Task: estimate the r2SCAN result for Ni5V (Cmmm).
Answer: V atomic magnetic moment μ(V) -0.08 Bohr magnetons